YAg (Cmcm), with the lattice vectors of CaAg / TPSS / D(E) averaged from about 0.2 eV below to about 0.2 eV above EF: 1.128 states/eV per atom / average Fermi velocity: 3.129 10⁵ m/s
Li2GeS3 (Cc) / DFT (PBEsol) / theoretical lowest direct band-gap energy E_dir: 2.509 eV
CdZn3O4 (P4/mmm) / r2SCAN meta-GGA / volume per atom: 11 Å3/atom
NaBaIn3P4 (P-43m) / MACE-MPA-0+D3(BJ) (machine-learned potential) / lowest Γ-point phonon frequency excluding acoustic modes (imaginary reported as negative): 49.58 cm-1